DFT results

Formula; Space group; Case; Method; Remark; Result
(101)-oriented alpha-cristobalite SiO2 with 4.9 Q3 Si-OH surface sites per nm²; -; band of the symmetric C-H stretch of CH3 bonded to Hf (one mode per cell) at the reacting site after the step O-H* + Hf(MeCp)2Me(OMe) → O-Hf(MeCp)Me(OMe)* + MeCpH, cell area 1.6 nm²; r²SCAN+rVV10; "not checked against measurements; the product may have lower forms"; infrared intensity per cell for polarization perpendicular to the surface 0.0 km/mol
aqueous cleavage of the Si-Sb bond of SiH2(OH)-SbH2 (a cluster model of antimony-doped silicon) by F⁻ with NH4⁺; -; associative route in 1 M pre-associated etchant with 3 extra explicit solvent waters; LC-ωPBE-D3(BJ)/SMD//B3LYP-D4; "this method missed its lab check; the change with temperature is unreliable; the vibrations don't confirm a saddle"; decadic logarithm of the Eyring–Polanyi rate per bond in s⁻¹ at 80 °C with the pre-formed etchant complex at 1 mol dm⁻³ 5.4
a-GaZnO (Ga:Zn = 1:5); -; "Zn atom (bonded to 4 O; 3.61 Å from the defect) at an O vacancy holding two H (charge +2; as one H on metal and a hydroxyl; the missing O was bonded to 1 Ga and 3 Zn; nearest metals Ga at 1.7 Å, Zn at 2.1 Å, Zn at 2.1 Å, Zn at 2.3 Å and Zn at 3.4 Å)"; r2SCAN meta-GGA; "not checked against measurements; a learned potential made the glass; without the cell's charged background, about 0.2 eV higher per unit of positive charge; with the core hole its sign may differ"; "initial-state contribution to the Zn 1s binding energy shift from the average over Zn atoms in the defect-free film -0.18 eV; initial-state ΔBE(Zn 1s) vs. the same atom without the defect 0.03 eV"
bare θ-TaN(0001), ending in Ta; -; "surface Ta atom (bonded to 3 N, and to C of the adsorbate; level with the adsorbate-free surface's top heavy atom) beside reacted HCOOH (split into CH2O (on Ta) and O (on Ta)), coverage 1.12 per nm²"; PBEsol ΔSCF on r²SCAN+rVV10 geometries; "its lab check passed, but had no case like this; the surface is metastable, as it has a lower form; its calibration, in a metal, may not carry over; other products may be lower"; Ta 4f7/2 binding energy (referenced to the Fermi level, calibrated to one measured line) 22.41 eV
subsurface S migration toward the (110) surface of Ta; -; 1.6 S atoms/nm², from the most stable subsurface site within 2.15 Å of the surface to the most stable surface site; r²SCAN+rVV10 + harmonic transition-state theory on rescaled rev-vdW-DF2 geometries and vibrations; "not checked against measurements; a host atom moved far off its site; the saddle leads to a state with a displaced host atom"; "log₁₀(k/s⁻¹) at 200 °C 9.8; log₁₀(k/s⁻¹) at 300 °C 10.4; log₁₀(k/s⁻¹) at 400 °C 10.7"
monoclinic hafnia; No. 14; vacancy–scandium complex (V_O–Sc_Hf), charge 0, spin 1/2, on the O site with 3 Hf at a mean 2.08 Å, about C1 symmetry, nucleus: Hf with 6 O at 2.04 to 2.22 Å, 3.43 Å from the atom with the most spin; r²SCAN on HSE06 geometries; -; spin density integrated over the atom's Voronoi cell 0.207 electrons
an As vacancy near the interface of HfO2 on In-terminated InAs(001); -; 1.9 Å into the InAs from interface 1, the upper cation-terminated (001) face of InAs against HfO2, at a site bonded to 4 In; r2SCAN meta-GGA; "one site in one model; one charge is only metastable; the same calculation in HSE06 missed its lab check"; ε(+3/+2) − E_VBM, InAs 0.05 eV
a-InZnO (In:Zn = 5:1); -; "Zn atom (bonded to 4 O; 3.44 Å from the defect) at an O vacancy with one H 2.1 Å away (charge -1; as H on metal; the missing O was bonded to 3 In; the metals nearest to the vacant site are In at 1.7 Å, In at 1.8 Å, In at 2.2 Å, In at 3.6 Å and In at 3.9 Å)"; r2SCAN meta-GGA; "such values missed their lab check; a learned potential made the glass; the structure isn't a minimum in HSE06; metals trap two of the electrons, and in HSE06 such forms are almost never as stable as charge +1; the sign means little, as η is near 1"; "⁶⁷Zn NQCC (C_Q) 33.3 MHz; EFG asymmetry parameter η 0.98"
the reaction HfCp2(NH)* → HfCp2* + NH* on Hf/N-terminated HfN(100); -; -; harmonic transition-state theory on optB88-vdW//rev-vdW-DF2; "the same calculation in rev-vdW-DF2 missed its lab check on barriers; the barrier may be far too high, as the path may not begin at the reactant's lowest pose"; log10 of the reverse rate constant in s⁻¹ at 300 °C, per site at unit coverages 7.4
bond-breaking step Ir(CH2CHCH2)3* → Ir(CH2CHCH2)2(CH2CHCH)* + hydrogen adatom on iridium (111) with a preadsorbed CH2CHCH2 density of 1.9 nm⁻²; -; surface cell area 1.61 nm²; harmonic transition-state theory on rev-vdW-DF2; "this method missed its lab check on clean surfaces' barriers; any barrier to entering the layer is left out; may be too fast, as any rise to the separated fragments isn't counted"; log10 γ (reaction probability per gas-phase collision with the surface, no blocking by the layer, 300 °C) -1.4
adsorbate-free anatase TiO2(101); -; ligand transfer O* + MoF6 → O-MoF5* + F*, which hands F to a top Ti atom (originally bonded to 5 O), 1.55 nm² surface cell; RPBE//r²SCAN+rVV10; not checked against measurements; "adsorption energy E_ads prior to reaction, with negative values for exothermic adsorption 0.30 eV; reaction energy ΔE_r from the isolated reactants to the product -0.63 eV"
amorphous InGaZnO4 with 6.9 OH per nm²; -; "band of the bend of OH bonded to two Zn (the lower in wavenumber of 2 such; one mode per cell) at the reacting site before the step O-H* + O-SiH2(NHtBu)* → (O)2SiH2* + tBuNH2 (earlier: SiH2(NHtBu)2 binds at O-H and loses NHtBu as tBuNH2), 1.2 nm² cell"; rev-vdW-DF2; "not checked against measurements; one small patch, and a learned potential made the glass; less sure, as it couples to atoms that were held"; infrared intensity per cell for polarization perpendicular to the surface 1.8 km/mol
BCl3/F-covered GaN(0001), 3 F per 4 top Ga; -; undissociated, 0.95 molecules/nm²; r²SCAN+rVV10; "the slab has an unscreened polarization field; a bond of the surface opens"; "deformation energy of the substrate 1.73 eV; E_def(adsorbate) 1.85 eV; E_int between the deformed adsorbate and surface -5.54 eV; E_c^nl contribution to E_ads -0.43 eV; change in zero-point vibrational energy on adsorption 0.04 eV; maximum adsorbate vibrational wavenumber (harmonic approximation) 975 cm^-1"
(0001) surface of ruthenium with every fcc hollow occupied by one hydrogen atom; -; "C atom (in C8H22N2Si; bonded to 3 H and C; C-C 1.52 Å; one of 5 alike) of reacted SiH2(NHtBu)2 (turned into C8H23N2Si (with H from the slab, on Ru)), at a coverage of 0.63/nm²"; r²SCAN ΔSCF on r²SCAN+rVV10 geometries; "not checked against measurements; other products may be lower; the hole is probably overscreened in this small cell"; "core-level C 1s binding-energy shift (relative to C bonded to 3 H and C in gaseous SiH2(NHtBu)2, after adding the adsorbate-free surface's work function) 0.19 eV; final-state (screening) part of the C 1s shift (relative to C bonded to 3 H and C in gaseous SiH2(NHtBu)2, after adding the adsorbate-free surface's work function) -1.57 eV"
(0001) surface of AlN with three fluorine atoms for every four outermost aluminum atoms; -; "surface Al atom (bonded to 3 N and F; 1.8 Å below the adsorbate-free surface's top heavy atom; one of 2 alike) beside intact adsorbed PH3, at a coverage of 1.00/nm²"; r²SCAN+rVV10; "the slab has an unscreened polarization field; a bond of the surface opens"; "shortest Al–N bond length 1.87 Å; largest bond length d(Al–N) 1.92 Å; aluminum–fluorine bond length 1.93 Å"
Sc in place of one Al atom 2.9 Å below the Al-terminated NiAl(100) surface; -; -; BEEF-vdW on rescaled rev-vdW-DF2 geometries; "the same calculation in rev-vdW-DF2 missed its lab check on pure metals; the clean slab may be magnetic"; substitution energy E_sub (Sc on the Al site, elemental solid reference states) 0.32 eV